DFT results

* freestanding HfO2 membrane with (100) faces and 6 cation layers, derived from the polar oIII polymorph (Pca2_1), polar axis along c, in-plane lattice parameters relaxed, areas refer to the as-cut cell, clean surfaces: one-shot HSE06 on r²SCAN+rVV10 orbitals and geometries (remark: not checked against measurements; the film left that phase as it relaxed, and what it became depends on the search) surface excess energy per unit area relative to the parent crystal, averaged over both sides 1.099 J/m2, energy with respect to the bulk monoclinic (P21/c) phase 360.8 meV per cation
* free-standing Hf0.5Zr0.5O2 slab (parent phase: tetragonal P42/nmc, orientation: (112), cation layers: 8), 3.6 × 3.6 × 5.2 Å cell setting, Hf/Zr ordered in alternate layers, 1 O removed per 37 Å² of each surface and 2 Cl added per atom removed: one-shot HSE06 on r²SCAN+rVV10 orbitals and geometries (remark: not checked against measurements; the film left that phase as it relaxed, and what it became depends on the search) area-normalized excess energy ΔE/2A (average of both faces, relative to the crystal and free HCl and H2O at 0 K) 0.273 J/m2, E_rel w.r.t. bulk monoclinic P21/c, HCl(g) and H2O(g) at 0 K 204.0 meV per cation
* free-standing ZrO2 slab (parent phase: tetragonal P42/nmc, orientation: (001), cation layers: 2), indexed with a = 3.6 Å, b = 3.6 Å, c = 5.2 Å, coverage of 2 H2O per 26 Å² on each surface: r²SCAN+rVV10 (remark: not checked against measurements; the film left that phase as it relaxed, and what it became depends on the search) surface excess energy per unit area relative to the parent crystal and gaseous H2O at 0 K, averaged over both sides -0.190 J/m2, ΔE vs. bulk m-phase (P21/c) and free H2O at 0 K -92.0 meV per cation